First-principles data

Compound & Symmetry & Functional & Remark & B$_0$ [GPa] \\
\hline
tetragonal CaTiIr$_2$Ge & I$\bar{4}$m2, No. 119 & HSE06 hybrid DFT & - & 146 \\
tetragonal ordered Cd$_{0.8}$Zn$_{0.2}$S & I$\bar{4}$m2, No. 119 & Stillinger-Weber (force field) & - & 66 \\
rhombohedral CaPtAl$_2$ & R3m, No. 160 & DFT (PBEsol) & - & 70 \\
CuAl3As2Se2 & P-4m2 & MACE-MPA-0 (machine-learned potential) & - & 70 \\
tetragonal ZrNiCuSi$_2$ & I$\bar{4}$m2, No. 119 & HISS & - & 178 \\
cubic ScHfW$_4$ & F$\bar{4}$3m, No. 216 & PET-OMAD-S (machine-learned potential) & - & 201 \\
tetragonal ordered Rb$_{1.5}$K$_{0.5}$S & P$\bar{4}$m2, No. 115 & PET-MAD-S 1.6 (machine-learned potential) & - & 18 \\
Nb2Co3Cu & R-3m & r2SCAN meta-GGA & doubtful: the cells may be in different spin or electronic states, so their differences needn't come from the stated change & 237 \\
Pt4AgCu5 & Pmmm & MACE-MPA-0 (machine-learned potential) & - & 150 \\
tetragonal CaCuMgSi$_2$ & I$\bar{4}$m2, No. 119 & PET-MAD-S 1.6 (machine-learned potential) & - & 66 \\
AgLaPt & P4/nmm & DFT (PBEsol) & - & 99 \\
rhombohedral ZrPdSi$_2$ & R$\bar{3}$m, No. 166 & PET-OMat-S (machine-learned potential) & - & 137 \\